Computed values

We ran r²SCAN on interstitial H in amorphous In-Ga-Zn oxide (In:Ga:Zn = 5:1:3) (remark: a learned potential made the glass; not checked against measurements; some of its traps are shallow in r2SCAN, and may ionise in a larger cell) and found that its standard deviation across sites of the energy of a hydroxyl next to two trapped electrons relative to the hydride in charge state -1 is 0.33 eV.

When the reaction O-H* + HfCp(NMe2)3 → O-Hf(C5H5)(NMe2)2* + HNMe2 (HfCp(NMe2)3 = (cyclopentadienyl)tris(dimethylamido)hafnium) at a full inhibitor layer of hexafluoroacetylacetone (enol) (bound by Hhfac + OH* → C5HO2F6* + H2O; 2.5 per nm²), less one molecule per cell, on amorphous HfO₂ surface bearing 6.7 OH groups per nm² (1.19 nm² surface unit cell) is calculated with rev-vdW-DF2//r2SCAN+rVV10 (remark: not checked against measurements; from a constrained structure, not a true saddle; one patch of a glass that a learned potential made; the reference layer relaxed to a lower form), the ΔE‡ relative to the separated reactants is 0.34 eV, the transition-state energy relative to the adsorbed state is 1.16 eV and the inhibitor-induced shift in transition-state energy (inhibited minus uninhibited surface, each at its best site) is 1.75 eV.

When lanthanum-doped monoclinic ZrO₂ (P21/c) with a dopant cation fraction of 12.5%, compensating oxygen vacancies at a site fraction of 3.12% and the dopants filling neighboring cation planes one by one along the polar phase's c direction (Zr₂₈La₄O₆₂ periodic cell, no epitaxial constraint, relaxed lattice) is calculated with HSE, the average clamped static dielectric constant is 21.9, the lowest principal static dielectric constant at constant strain is 19.1, the middle eigenvalue of the static dielectric tensor at fixed strain is 22.7 and the highest principal component of the static clamped-strain permittivity is 23.8.

We ran GGA-PBEsol on wurtzite AlN with Be on 12.5% of the cation sites and Ge on 12.5% of the cation sites (stress-free, one quasi-random Al36Be6Ge6N48 cell) (remark: not checked against measurements) and found that its lattice parameter a is 3.084 Å and its lattice parameter c is 4.952 Å.

When an O atom (bonded to 2 In, 1 Ga and 1 Zn; 3.78 Å from the defect) at interstitial H (charge -1; as H on metal; nearest metals Zn at 1.8 Å, In at 1.9 Å, Zn at 2.9 Å, Ga at 3.0 Å and Zn at 3.2 Å) in amorphous InGaZnO_x (In/Ga/Zn molar ratio 1/1/2) is calculated with HSE06 on r2SCAN geometries (remark: such values missed their lab check; a learned potential made the glass; usually not the lowest form at this charge; the sign means little, as η is near 1), the ¹⁷O NMR quadrupolar coupling parameter C_Q is 3.58 MHz.

We ran PBEsol on HSE06 geometries on a vacancy–Fe defect pair (Vac_{N}–Fe_{Ga}) in hexagonal GaN (charge 0, spin 2, about Cs symmetry, nucleus: Fe with 3 N at 1.99 to 2.03 Å, part of the defect and with the most spin) and found that its local spin population from Voronoi analysis is 3.435 electrons.

When an O atom (bonded to 2 In and 1 Ga; 3.24 Å from the defect) at an O vacancy holding one H (charge -1; as H on metal; the missing O was bonded to 1 Ga and 2 Zn; nearest metals Zn at 1.3 Å, Zn at 1.6 Å, Ga at 1.7 Å, In at 3.1 Å and Zn at 3.5 Å) in low-density amorphous structure of InGaZnO₄ at 5.24 grams per cubic centimetre is calculated with r²SCAN (remark: not checked against measurements; a learned potential made the glass; metals trap two of the electrons, and in HSE06 such forms are almost never as stable as charge +1; without the cell's charged background, about 0.2 eV higher per unit of positive charge; with the core hole its sign may differ), the O 1s binding energy shift without final-state effects, relative to the O average in the defect-free film is -0.53 eV and the initial-state chemical shift of the O 1s XPS binding energy from the same atom's defect-free value is -0.09 eV.

When the gas-phase dissociation InH2(OSiMe3) → InH2 + OSiMe3 is calculated with ωB97M-V//ωB97X-D3(BJ) (remark: not checked against measurements), the bond dissociation energy at 0 K is 4.11 eV.

We ran HSE on a N–F defect pair (N_{O}–F_{O}) in zincite (ZnO) (charge +1, spin 1/2, about Cs symmetry, nucleus: Zn with 1 N at 1.91 Å and 2 O at 1.92 Å, 1.91 Å from the atom with the most spin) (remark: the isotropic part lacks core polarization) and found that its isotropic hyperfine coupling constant of ⁶⁷Zn is -32.9 MHz and its axial component (A∥ − A_iso)/2 of the ⁶⁷Zn hyperfine tensor is -2.86 MHz.

We ran r2SCAN on r2SCAN+rVV10 geometries on the reaction Nb-O + H2O → Nb-OH + H-O of one molecule with one Nb-O bond in non-crystalline Nb₂O₅ (a single typical 1.91 Å bond between the attacked Nb (bound to 5 O) and the leaving O (bound to 2 Nb, bond angle 151°)) (remark: the same calculation in r2SCAN+rVV10 missed its lab check on reaction energies; a learned potential made the glass; other bonds change too; the search is unsure in glasses with a metal; the attacked bond doesn't fully break) and found that its ΔE_rxn (vs. free molecule + empty glass, negative = favourable) is -0.32 eV.

We ran B2GP-PLYP-D3(BJ)//ωB97X-D3(BJ) on ion-pair production in the gas phase (e + SnH₃Cl → SnH₂Cl⁺ + H⁻ + e) (remark: not checked against measurements) and found that its 0 K thermochemical threshold energy is 10.38 eV.

We ran r2SCAN+rVV10 on the reaction [C2H3O2]* + Hf(NMe2)4 → NMe2* + [C2H3O2]Hf(NMe2)3* (Hf(NMe2)4 = tetrakis(dimethylamido)hafnium) at a full inhibitor layer of acetic acid (bound by AcOH → C2H3O2* + H*; 3.2 per nm²) on bare C54-TiSi2(001) (1.57 nm² cell) (remark: not checked against measurements; the slab has a lower form) and found that its energy of the adsorbed products relative to the separated reactants is -0.38 eV.